Simulation summary

Nb2W2C3 (space group R3m) was studied in r²SCAN, where its e-ph resistivity at 300 K (I ∥ ab) equals 42.89 μΩ-cm, its e-ph resistivity at 300 K (I ∥ c) equals 87.80 μΩ-cm, its electron-phonon mass enhancement parameter λ equals 0.668 and its mean free path of electrons at 300 K equals 3.179 nm.

ZrNi4Ag (space group F-43m, no. 216) (+1.2% equibiaxial strain in (001)) was studied in r²SCAN, where its e-ph resistivity at 300 K (I ∥ ab) equals 13.11 μΩ-cm, its e-ph resistivity at 300 K (I ∥ c) equals 12.54 μΩ-cm, its electron-phonon mass enhancement parameter λ equals 0.141 and its mean free path of electrons at 300 K equals 10.03 nm.

Within r²SCAN, Rh2ZnAl (space group P4/mmm) is found to have an e-ph resistivity at 300 K (I ∥ ab) of 3.236 μΩ-cm, an e-ph resistivity at 300 K (I ∥ c) of 3.763 μΩ-cm, an electron-phonon mass enhancement parameter λ of 0.106 and a mean free path of electrons at 300 K of 36.04 nm.

Mg2AgAu4 (space group I4/mmm) was studied in r²SCAN, where its e-ph resistivity at 300 K (I ∥ ab) equals 6.987 μΩ-cm, its e-ph resistivity at 300 K (I ∥ c) equals 9.616 μΩ-cm, its electron-phonon mass enhancement parameter λ equals 0.271 and its mean free path of electrons at 300 K equals 19.18 nm.